[r2SCAN] La6IrGe2 [P-62m, hexagonal]: field gradient Vzz (Ge) = -0.26 ×10²¹ V/m², field gradient's asymmetry (Ge) = 0.00, quadrupole coupling size (Ge) = 1.23 MHz, highest NQR line (Ge) = 0.205 MHz
[r2SCAN] LiBO2 [P21/c]: hole mass (along b) = 2.2 m_e, hole mass (at 12° from a) = 2.8 m_e, hole mass (at 12° from the normal to the ab plane) = 19 m_e
[HSE06] GeAsP [P1]: theoretical band gap = 1.37 eV
[r2SCAN] La3IrAu2 [C2/m, monoclinic], 193Ir Mössbauer spectrum: isomer shift against Ir metal (Ir) = 3.64 mm/s
[r2SCAN] Li2AgPtF8 [Cmmm, orthorhombic]: energy above hull = 40 meV/atom, cohesive energy = 3.62 eV/atom, density = 5.40 g/cm³, formation energy with spin-orbit coupling = -2.068 eV/atom
[r2SCAN+rVV10] C16H24CoKO10 [R3, rhombohedral]: electrons per atom (filled shells, K 3p) = 6.0, band centre from the valence band top (filled shells, K 3p) = -12.22 eV, electrons per atom (filled shells, Co 3d) = 7.8, band centre from the valence band top (filled shells, Co 3d) = -1.52 eV, electrons per atom (filled shells, H 1s) = 0.7, band centre from the valence band top (filled shells, H 1s) = -5.64 eV
[r2SCAN+rVV10] Rb2HgGeBr6 [R-3, rhombohedral]: mean electron effective mass = 0.24 m_e
[HSE06] BaCu3O4 [Cmmm, orthorhombic]: theoretical least direct gap = 3.29 eV
[HSE06] C2H6N8O4 [P-1, triclinic]: theoretical least direct gap = 3.89 eV, theoretical band gap with spin-orbit coupling = 3.86 eV
[r2SCAN] Rb2KRuOF5 [I4mm, tetragonal]: field gradient Vzz (O) = 4.30 ×10²¹ V/m², field gradient's asymmetry (O) = 0.00, quadrupole coupling size (O) = 2.66 MHz, highest NQR line (O) = 0.799 MHz
[r2SCAN+rVV10] Zr2I3Cl3 [P-62m]: formation energy = -1.59 eV/atom
[r2SCAN+rVV10] C14H10N8S2 [P-1, triclinic]: theoretical band gap = 3.03 eV